rhombohedral GaLaPo₂ in R-3m by r2SCAN shifted to the HSE06 gap + spin-orbit coupling => refractive index n (λ → ∞) 3.65, ε∞ 13.3, n(589 nm) 4.90, long-wavelength birefringence 0.111, optical anisotropy Δn (589 nm) 0.069, direct absorption onset at α = 1 μm⁻¹ 1.28 eV
tetragonal Cl₅MnTl₃ in I4/mcm by r2SCAN+U+rVV10 => average atomic basin volume of thallium from Bader analysis 29.2 Å^3, average atomic basin volume of manganese from Bader analysis 13.3 Å^3, average atomic basin volume of chlorine from Bader analysis 29.7 Å^3